A surface Hf atom (bonded to 3 O, 4 F and H; 2.2 Å below the adsorbate-free surface's top heavy atom) beside intact adsorbed Si2H6 on fluorinated (-111) facet of m-HfO2 (θ_F = 18.3 nm⁻²) (adsorbed at an areal density of 0.76/nm²) was studied in r2SCAN ΔSCF on r2SCAN+rVV10 geometries (remark: its lab check passed, but had no case like this; the surface is metastable, as it has a lower form; less sure for a transition metal in a compound), where its initial-state component of the Hf 4f7/2 binding energy shift with respect to the substrate line equals 0.76 eV.